Calculated properties

formula & symmetry & system & functional & result & lab value \\
\hline
rock salt vanadium monoxide & Fm$\bar{3}$m & no spin & DFT-r2SCAN & crystal density 6.17 g/cm^3; E$_{coh}$ per atom 5.39 eV per atom; density of states at the Fermi level 1.144 per eV per atom & VO (Fm-3m): density 5.758 g/cm³, cohesive energy 1195 kJ/mol (heats of formation) \\
Ti3Nb2Ga3 & P63/mcm & (21-31) surface & DFT-r2SCAN & work function Φ 4.09 eV & - \\